First-principles data

r²SCAN run on HfTi₃O₈ [Immm] finished: mixing energy relative to TiO₂ and HfO₂ in the P42/mnm structure = 19.49 meV/atom